Simulation summary

With MACE-MPA-0 (machine-learned potential), we obtain for a sheet of MgCdHg2Br8 an energy of mixing from CdHgBr4 and MgHgBr4 as such sheets of 1.087 meV/atom.